single Co atom adsorbed on the Ag(111) surface at a biaxial tensile strain of 3% | RPBE (remark: the same calculation in r2SCAN+rVV10 missed its lab check on metal adatoms) | adatom binding energy relative to the free atom (negative = bound) -1.909 eV
single Co adatom on Pd-substituted Cu(111) (Pd in 1/4 of the top layer) | DFT (PBEsol) (remark: the same calculation in r2SCAN+rVV10 missed its lab check on metal adatoms; the added element's arrangement is assumed) | adatom binding energy relative to the free atom (negative = bound) -3.305 eV
a single Hf adatom on bare NiAl(110) | r2SCAN+rVV10 (remark: this method missed its lab check on metal adatoms) | adatom binding energy relative to the free atom (negative = bound) -5.105 eV
single W adatom on Sb-substituted Mo(110) (Sb in 1/4 of the top layer) | r2SCAN+rVV10 (remark: this method missed its lab check on metal adatoms; a lower site may have been missed; the adatom is metastable, as it's lower once it enters or rearranges the surface; the adatom is partly embedded, or the surface buckles under it; the added element's arrangement is assumed) | adatom binding energy relative to the free atom (negative = bound) -5.246 eV
isolated Os adatom on single-layer MoTe₂ | rev-vdW-DF2 (remark: the same calculation in r2SCAN+rVV10 missed its lab check on metal adatoms; the adatom is metastable, as it's lower once it enters or rearranges the surface) | adatom binding energy relative to the free atom (negative = bound) -3.016 eV
single W adatom on Ge-substituted Al(111) (Ge in 1/4 of the top layer) | DFT (PBEsol) (remark: the same calculation in r2SCAN+rVV10 missed its lab check on metal adatoms; the adatom is metastable, as it's lower once it enters or rearranges the surface; functionals disagree on its spin; the added element's arrangement is assumed) | adatom binding energy relative to the free atom (negative = bound) -5.202 eV
a single W adatom on monolayer WS2 under 1.5% of biaxial tension | DFT (PBEsol) (remark: the same calculation in r2SCAN+rVV10 missed its lab check on metal adatoms; a closer site of lower spin may have been missed; the adatom is metastable, as it's lower once it enters or rearranges the surface) | adatom binding energy relative to the free atom (negative = bound) -1.947 eV
single Mn atom adsorbed on the Au(111) surface at a biaxial tensile strain of 1.5% | RPBE (remark: the same calculation in r2SCAN+rVV10 missed its lab check on metal adatoms) | adatom binding energy relative to the free atom (negative = bound) -2.264 eV
individual Nb atom on the (100) surface of Pt | DFT (PBEsol) (remark: the same calculation in r2SCAN+rVV10 missed its lab check on metal adatoms; the adatom is metastable, as it's lower once it enters or rearranges the surface) | adatom binding energy relative to the free atom (negative = bound) -9.024 eV
one niobium atom adsorbed on a 1T-phase HfS₂ monolayer | DFT (PBEsol) (remark: the same calculation in r2SCAN+rVV10 missed its lab check on metal adatoms) | adatom binding energy relative to the free atom (negative = bound) -5.803 eV
a single Pd adatom on Ru(0001) | r2SCAN+rVV10 (remark: this method missed its lab check on metal adatoms) | adatom binding energy relative to the free atom (negative = bound) -4.112 eV
a single Ni adatom on bare β-Si3N4(0001) | r2SCAN+rVV10 (remark: this method missed its lab check on metal adatoms; functionals disagree on its spin; the surface is metastable, as it has a lower form) | adatom binding energy relative to the free atom (negative = bound) -4.461 eV
individual Y atom on the (100) surface of Ir | DFT (PBEsol) (remark: the same calculation in r2SCAN+rVV10 missed its lab check on metal adatoms) | adatom binding energy relative to the free atom (negative = bound) -7.851 eV
single W adatom on one layer of pseudomorphic Ir on Rh(111) | DFT (PBEsol) (remark: the same calculation in r2SCAN+rVV10 missed its lab check on metal adatoms; the added element's arrangement is assumed) | adatom binding energy relative to the free atom (negative = bound) -7.434 eV
S_1 on clean GaN(101̄0) | rev-vdW-DF2 (remark: not checked against measurements) | adatom binding energy relative to the free atom (negative = bound) -3.382 eV
single W adatom on Pt-substituted Ta(110) (Pt in 1/4 of the top layer) | RPBE (remark: the same calculation in r2SCAN+rVV10 missed its lab check on metal adatoms; the added element's arrangement is assumed) | adatom binding energy relative to the free atom (negative = bound) -5.936 eV